First-principles data

- aluminium (No. 225), Re on Al's site at the intrinsic stacking fault on (111): r2SCAN (VASP) (remark: this method missed its lab check; the reference site may not be converged; no larger than its uncertainty) Δγ per 1% of sites (dilute random solution estimate) 3.1 mJ/m²
- elemental ruthenium (No. 225), Pb on Ru's site at the intrinsic stacking fault on (111): r2SCAN (VASP) (remark: this method missed its lab check; the reference site may not be converged) Δγ per 1% of sites (dilute random solution estimate) 47.9 mJ/m²
- copper (No. 225), Pd on Cu's site at the intrinsic stacking fault on (111): r²SCAN (remark: this method missed its lab check) Δγ per 1% of sites (dilute random solution estimate) 0.3 mJ/m²